DFT results

Calculations on Ta2NbFe8Ga [P3m1] with BEEF-vdW yield a N(E) within ~0.4 eV of EF of 1.345 states/eV per atom, a spin polarization near the Fermi level of 1.05 % and a largest on-site spin moment of 1.310 Bohr magnetons.

With r2SCAN+SOC, we obtain for a neutral Ga-site vacancy (4-fold site) in SrRu2IrGa4 [R-3m] (periodic cell with 32 atoms) a N(E) within ~0.4 eV of EF of 0.546 states/eV per atom.

With MS-B86bl, we obtain for Zn substituting for Pd in Pd3Cu4 [R-3] (16.7% Zn) (remark: doubtful: the average over energy may be far from the value at the Fermi level itself, and can even change the other way) a N(E) within ~0.4 eV of EF of 0.422 states/eV per atom.

Calculations on a neutral Co-site vacancy (site 1 of 2) in MgCo [Fd-3m] (periodic cell with 24 atoms) with rev-vdW-DF2 yield a N(E) within ~0.4 eV of EF of 1.056 states/eV per atom, a spin polarization near the Fermi level of -50.36 %, a cell spin magnetic moment of 12.86 Bohr magnetons and a largest on-site spin moment of 1.463 Bohr magnetons.

With DFT-HSE06, we obtain for Ga-site Al (site 2 of 5) in Ba2CuGa7 [Cmm2] (1 out of 21) (remark: doubtful) a N(E) within ~0.4 eV of EF of 0.295 states/eV per atom.

With DFT-PBEsol, we obtain for Os-site Ru in PuOsB4 [Cmmm] (1 out of 4) (remark: not the ground state) a N(E) within ~0.4 eV of EF of 0.857 states/eV per atom, a spin polarization near the Fermi level of 70.91 %, a cell spin magnetic moment of 18.08 Bohr magnetons and a largest on-site spin moment of 4.131 Bohr magnetons.

With DFT-r2SCAN, we obtain for neutral Ga on the Y site in YZn6Ga2 [P4/mmm] (periodic cell with 36 atoms) a N(E) within ~0.4 eV of EF of 0.241 states/eV per atom.

Calculations on Mg3ZnGa4 [P-1] with DFT-PBEsol yield a N(E) within ~0.4 eV of EF of 0.370 states/eV per atom.

With DFT (LDA), we obtain for CrNi3 [P4/mmm] a N(E) within ~0.4 eV of EF of 1.466 states/eV per atom.

With rMS-RPBEl, we obtain for ZrTe3 [P21/m] a N(E) within ~0.4 eV of EF of 0.291 states/eV per atom.

With DFT-PBEsol, we obtain for Mo-site W in lacunar spinel Mo4GaS8 [F-43m] (dopant: W, 6.25%) a N(E) within ~0.4 eV of EF of 0.523 states/eV per atom.

With TASK, we obtain for Hf2CoNiSi4 [Pm] a N(E) within ~0.4 eV of EF of 0.297 states/eV per atom.

Calculations on Ru-site Fe in RuSn2 [I4/mcm] (dopant: Fe, 12.5%) with DFT-r2SCAN yield a N(E) within ~0.4 eV of EF of 0.563 states/eV per atom, a spin polarization near the Fermi level of -8.82 %, a cell spin magnetic moment of 3.104 Bohr magnetons and a largest on-site spin moment of 2.831 Bohr magnetons.

With DFT-HSE06, we obtain for Mg2PdNi [P4/mmm] a N(E) within ~0.4 eV of EF of 0.267 states/eV per atom.

Calculations on vanadium-site Y in D022 VAl3 (1 out of 9) with BEEF-vdW yield a N(E) within ~0.4 eV of EF of 0.336 states/eV per atom.

Calculations on Sn4SeS3Te4 [Cm] with rVV10 yield a N(E) within ~0.4 eV of EF of 0.306 states/eV per atom and a mixing enthalpy with respect to P21/m SnSTe and P21/m SnSeTe of 0.669 meV per atom.

Calculations on a neutral S-site vacancy (next to 1 Co and 3 Cr) in CuCoCr4S8 [F-43m] (periodic cell with 28 atoms) with DFT-r2SCAN yield a N(E) within ~0.4 eV of EF of 0.222 states/eV per atom, a spin polarization near the Fermi level of 48.23 %, a cell spin magnetic moment of 29.63 Bohr magnetons and a largest on-site spin moment of 2.937 Bohr magnetons.

Calculations on N-site P (next to 5 Ti and 1 V) in Ti5VC3N3 [Pm] (1 out of 6) with DFT-r2SCAN yield a N(E) within ~0.4 eV of EF of 0.359 states/eV per atom.

With DFT-PBEsol, we obtain for a neutral Zn-site vacancy (7-fold site) in Y2PtZn5 [P21/m] (periodic cell with 32 atoms) a N(E) within ~0.4 eV of EF of 0.515 states/eV per atom.

Calculations on Bi-site Si in rock-salt LuBi [Fm-3m] (dopant: Si, 12.5%) with DFT-r2SCAN yield a N(E) within ~0.4 eV of EF of 0.190 states/eV per atom.

Calculations on a neutral Ca-site vacancy in CaCoGa4 [Pmma] (periodic cell with 24 atoms) with DFT-r2SCAN yield a N(E) within ~0.4 eV of EF of 0.427 states/eV per atom.

Calculations on a neutral Hf vacancy (site 2 of 2) in CaHf3Pd12 [P4/mmm] (32-atom cell) with DFT-PBEsol yield a N(E) within ~0.4 eV of EF of 0.601 states/eV per atom.

With MS-B86bl, we obtain for Sc-site Ta in ScNi2Al2 [P4/nmm] (1 out of 8) a N(E) within ~0.4 eV of EF of 0.641 states/eV per atom.

Calculations on a neutral Se-site vacancy (site 1 of 2) in In4SbSe3 [I4/mmm] (periodic cell with 32 atoms) with DFT-HSE06 yield a N(E) within ~0.4 eV of EF of 0.260 states/eV per atom.